Calculated properties

r²SCAN predicts that an O atom (bonded to 3 Ga; 3.22 Å from the defect) at interstitial H (charge -1; as a hydroxyl; nearest metals Ga at 2.4 Å, Ga at 2.5 Å, Ga at 2.6 Å, Ga at 2.6 Å and Ga at 2.9 Å) in Ga₂O₃ (amorphous) (remark: not checked against measurements; a learned potential made the glass; metals trap two of the electrons; includes a lasting rearrangement of the glass; without the cell's charged background, about 0.2 eV higher per unit of positive charge; with the core hole its sign may differ) has an initial-state O 1s binding-energy shift (relative to its element's mean in the defect-free film) of 0.10 eV and an initial-state O 1s binding-energy shift (relative to the same atom without the defect) of 0.23 eV.
r²SCAN on HSE06 geometries gives the Ca_Al-F_O complex in corundum (aluminum oxide) (charge +2, spin 1, about C1 symmetry, nucleus: O with 4 Al at 1.88 to 2.15 Å and 1 O at 2.13 Å, with the most spin) (remark: in a test radical the isotropic part was over 25% off the all-electron value) an isotropic ¹⁷O hyperfine coupling a of -38.0 MHz and an axial ¹⁷O hyperfine coupling b (A∥ = a + 2b) of -36.0 MHz.
LAK on r²SCAN geometries gives an In atom (bonded to 6 O; 2.78 Å from the defect) at an O vacancy holding two H (charge +2; as one H on metal and a hydroxyl; the missing O was bonded to 4 In; nearest metals In at 2.1 Å, In at 2.3 Å, In at 2.3 Å, In at 2.6 Å and Ga at 3.5 Å) in amorphous phase of In-Ga-Zn-O with 3:1:2 cation stoichiometry (remark: such values missed their lab check, which had only other elements; a learned potential made the glass) a quadrupole coupling C_Q of ¹¹⁵In of -346 MHz.
ωB97M-V/SMD//B3LYP-D4 with 12 explicit outer waters and a learned potential's vibrations predicts that the aqueous conversion of [Ce(H2PO4)(OH)(H2O)6]²⁺ (square antiprismatic, singlet, ligand bound by 1 phosphoryl O, protonated at phosphoryl O ×2) to [Ce(H2PO4)(OH)(H2O)6]²⁺ (dodecahedral, singlet, ligand bound by 1 phosphoryl O, protonated at phosphoryl O ×2) (ligand, in any protonation state: phosphate) (remark: not checked against measurements; unsure by about 10 kJ/mol) has a standard Gibbs energy change at 25 °C of 7.0 kJ/mol.
rev-vdW-DF2 gives SiH2Cl2 adsorbed on Ru/Si-terminated CsCl-type RuSi(110) precovered with 3.1 PF3 per nm² (cell cross-section 0.97 nm^2) (remark: this method missed its lab check on clean surfaces; it may split as it lands; an adsorbed state may be short-lived) a change in adsorption energy from the clean surface (positive if weaker) of 0.44 eV.
r²SCAN gives a Ga atom (neighbours O at 1.83, 1.89, 1.91, 1.92 and 2.11 Å; nearest metal Ga at 2.71 Å; 4.63 Å from the defect) at an O vacancy (charge +1; the missing O was bonded to 2 Ga and 1 Zn; nearest metals Zn at 1.4 Å, Ga at 2.1 Å, Ga at 2.5 Å, Ga at 2.7 Å and Ga at 3.3 Å) in amorphous Ga-Zn oxide (Ga:Zn = 1:2) (remark: not checked against measurements; a learned potential made the glass; this method's Ga and In couplings were 30 to 70% too small in two measured radicals; the isotropic part lacks core polarization; this form is never the stable one in HSE06) an isotropic ⁶⁹Ga hyperfine coupling of 39.8 MHz, a principal ⁶⁹Ga hyperfine value (smallest in size) of 38.9 MHz, a principal ⁶⁹Ga hyperfine value (middle in size) of 39.5 MHz and a principal ⁶⁹Ga hyperfine value (largest in size) of 41.1 MHz.
TASK gives interstitial O near the interface of Al2O3 on cation-terminated In0.5Ga0.5As(001) (3.0 Å into the In0.5Ga0.5As from interface 2, the lower cation-terminated (001) face of In0.5Ga0.5As against Al2O3, bonded to 1 As + 1 Ga at charge 0, bonded to 2 Al + 1 Ga at charge -2) (remark: one site in one model; its depth differs with its charge; the same calculation in HSE06 missed its lab check) a transition level above valence band of In0.5Ga0.5As (0/-2) of 0.67 eV.
r²SCAN predicts that an O atom (bonded to 2 Ga and 1 Zn; 2.94 Å from the defect) at an O vacancy holding one H (charge -1; as H on metal; the missing O was bonded to 1 In, 2 Ga and 1 Zn; nearest metals Zn at 2.1 Å, In at 2.2 Å, Ga at 2.2 Å, Ga at 2.8 Å and Zn at 3.1 Å) in amorphous phase of In-Ga-Zn-O with 1:4:1 cation stoichiometry (remark: not checked against measurements; a learned potential made the glass; it may ionize in a larger cell; metals trap two of the electrons, and in HSE06 such forms are almost never as stable as charge +1; without the cell's charged background, about 0.2 eV higher per unit of positive charge; with the core hole its sign may differ) has an initial-state O 1s binding-energy shift (relative to its element's mean in the defect-free film) of 0.21 eV and an initial-state O 1s binding-energy shift (relative to the same atom without the defect) of 0.12 eV.
r²SCAN ΔSCF on HSE06 geometries gives a Si atom (bonded to 2 O at 1.64 to 1.67 Å, 1 N at 1.79 Å and 1 Ga at 2.48 Å; 1.4 Å from the defect's centre; 1.1 Å into the amorphous SiO2 from the interface at the N face (000-1) of GaN) at an O vacancy (charge 0; 1.7 Å into the amorphous SiO2 from the interface at the N face (000-1) of GaN) in a stack of SiO₂/GaN system (polar GaN orientations) (remark: atoms' shifts narrowly missed their lab check; one small model of the interface; the frozen core made Si's shifts 12% too large in test molecules) a core-level Si 2p binding-energy shift (relative to the same atom without the defect) of -0.28 eV.
r²SCAN+rVV10 gives the band of the Si-N stretch of NH bonded to Mo and Si (mixed with the Mo-N stretch of NH bonded to Mo and Si; the lower in wavenumber of 2 such; one mode per cell) at the reacting site after the step N-H* + MoO2Cl2 → N-MoO2Cl* + HCl on Si(100)-2×1 saturated with one NH₂ and one H per dimer (NH₂ groups aligned on one side of the row) (supercell cross-section 1.2 nm²) (remark: not checked against measurements; the product may have lower forms) an infrared intensity (per cell, field normal to the surface) of 0.0 km/mol.
rev-vdW-DF2 predicts that an AbC BcA-stacked parallel bilayer of CaBr₂ with the CdI₂ layer structure (stacking listed bottom to top, anions in uppercase) (remark: not checked against measurements) has a valence band maximum relative to the vacuum above of -7.572 eV and a conduction band minimum relative to the vacuum above of -2.922 eV.
GGA-PBEsol predicts that polar orthorhombic (Pca21) Hf0.5Zr0.5O2 with Y on 3.12% of the cation sites and F on 1.56% of the anion sites (stress-free, one quasi-random Zr16Hf15YO63F cell, uniform polarization reversal with oxygen crossing the cation planes, through Pbcm) (remark: the same calculation in r2SCAN+rVV10 missed its lab check; real films switch at far lower fields) has an intrinsic coercive field from the path's steepest slope (forward) of 15.8 MV/cm and an intrinsic coercive field from the path's steepest slope (backward) of 15.8 MV/cm.
HSE06//r²SCAN+rVV10 predicts that the reaction 1/2 Br2(g) → Br(surface) on initially bare InP(110), after adsorbing 4.1 Br per nm² (1.47 nm² cell) (remark: r2SCAN+rVV10 missed its lab check on metals; a rebuilt layer, which a real surface needn't reach) has a mean reaction energy (from zero up to this coverage) of -1.54 eV and a mean reaction energy (from 2.7 per nm² up to this coverage) of -1.49 eV.
HSE predicts that the point defect Ir_Ti in Pb₂ZrTiO₆ (PZT 50/50) (space group #160) (Δμi = 0 for all elements, relative to the elemental phases) (remark: a hybrid suits this metal reservoir poorly; not checked against measurements) has a formation energy with Fermi level in mid gap of 7.70 eV, a most stable charge with Fermi level in mid gap of -1 e, a formation energy with Fermi level at valence band top (charge +3) of 5.71 eV, a formation energy with Fermi level at valence band top (charge +2) of 5.71 eV, a formation energy with Fermi level at valence band top (charge +1) of 6.61 eV and a formation energy with Fermi level at valence band top (charge 0) of 7.91 eV.
r²SCAN gives the point defect Cd_Si in IrSi (iridium monosilicide) (space group #62) (remark: not checked against measurements) a solution energy (against bulk Cd and bulk Si) of 2.81 eV.
HSE06 on r²SCAN geometries predicts that a Zn atom (bonded to 3 O; to 4 O without the defect; 2.93 Å from the defect) at an O vacancy (charge +2; the missing O was bonded to 1 Ga and 2 Zn; nearest metals Ga at 2.3 Å, Zn at 2.4 Å, Zn at 2.9 Å, Ga at 2.9 Å and Ga at 3.1 Å) in amorphous Ga-Zn oxide (Ga:Zn = 1:1) (remark: such values missed their lab check; a learned potential made the glass) has a quadrupole coupling C_Q of ⁶⁷Zn of 50.2 MHz.
LAK on r²SCAN geometries predicts that an O atom (bonded to 3 Ga; to 4 Ga without the defect; 3.94 Å from the defect) at two interstitial H from a split H2 (charge 0; as one H on metal and a hydroxyl; the metals nearest to either H are Ga at 1.6 Å, Ga at 2.4 Å, Ga at 2.5 Å, Zn at 2.8 Å and Ga at 3.0 Å) in amorphous ternary oxide containing gallium and zinc in a mole ratio of 5 to 1 (remark: such values missed their lab check; a learned potential made the glass) has a quadrupole coupling C_Q of ¹⁷O of 4.01 MHz.
r²SCAN predicts that an O₂Si≡Si• centre near the SiO₂/Si(110) interface (1.4 Å into the amorphous SiO2 from interface 1, total charge 0, reaction: Si• + NH3 → Si-NH2 + H) (remark: one path at one site in one model; the bonds that change differ from those named; the released atom ends up bonded, not free; only one step of a longer route, starting from an intermediate; only H's modes are counted; not checked against measurements) has a zero-point correction to the forward barrier (with hydrogen) of -0.226 eV, a zero-point correction to the forward barrier (with deuterium) of -0.160 eV, a zero-point correction to the reverse barrier (with hydrogen) of -0.052 eV and a zero-point correction to the reverse barrier (with deuterium) of -0.036 eV.
r²SCAN gives CdSe (space group F-43m) (in shear on (111) along [11-2], other stresses relaxed) (remark: this method missed its lab check; another distortion may set in much earlier) an ideal shear strength (first peak of the true stress) of 2.01 GPa and a ratio of the ideal strength to the shear modulus of 0.185.
r²SCAN gives amorphous Ni₅₅W₄₅ with one added Ni atom (initially placed in the largest voids and relaxed, averaged over sites) (remark: this method missed its lab check; a learned potential made the glass; a lower path may be missing; single hops understate the barrier to diffusion) a barrier of the easiest single hop of 1.65 eV.
GGA-PBEsol gives Zn at the Mo(110)/TiN(111) coincidence interface with Ti-terminated TiN (solute coverage 1 atom per 0.98 nm², 14:13 coincidence cell, 0.8° rotation, TiN strained 0.2% and -2.7%) (remark: the same calculation in r2SCAN missed its lab check; an idealized interface, with no sites tried inside the TiN) a Rice-Wang change in the work of separation per solute atom (negative if embrittling) (solute on the TiN fracture surface) of -0.41 eV.
RPBE//rev-vdW-DF2 gives the reaction Ti(CH3)Cl3* → Ti(CH2)Cl3* + H* on Al-terminated γ-TiAl(110) precovered with 8.8 CH3 per nm² (cell cross-section 1.37 nm^2) (remark: the layer has a lower arrangement that the search missed; the surface itself rearranges; the search may have missed a lower arrangement of the layer; may include a further rebuilding of the surface; the layer is metastable; any barrier to entering the layer is left out; only an estimate, as no saddle converged) an energy of the transition state relative to the gas-phase reactant of 3.10 eV.
r²SCAN with a full core hole predicts that an O atom (neighbours Ga at 1.86 Å (which has 4 O), In at 2.07 Å (6 O), In at 2.09 Å (6 O); 2.92 Å from the defect) at an O vacancy (charge +2; the missing O was bonded to 4 In; nearest metals In at 2.5 Å, In at 2.6 Å, In at 2.7 Å, In at 2.8 Å and Ga at 2.9 Å) in amorphous ternary oxide containing indium and gallium in a mole ratio of 3 to 1 (remark: such values missed their lab check; a learned potential made the glass) has a shift of the onset of the O K-edge absorption (relative to the same atom without the defect) of -0.54 eV and a shift of the centroid of the O K-edge absorption (relative to the same atom without the defect) of 0.50 eV.
HSE06 band edges on the r²SCAN+rVV10 line-up gives a short-circuited capacitor of tetragonal P42/nmc HfO₂(100) with Ta-terminated TaN(111) electrodes (8 cation planes thick, polar-phase lattice imposed, pseudocubic Miller indices, fourfold axis in the interface plane along the polar phase's long axis, rock-salt TaN strained to the film, atomically sharp single-domain model) (remark: this method missed its lab check; an electrode reconstructed) an electron barrier (mean of both interfaces) of 1.25 eV and a hole barrier (mean of both interfaces) of 5.04 eV.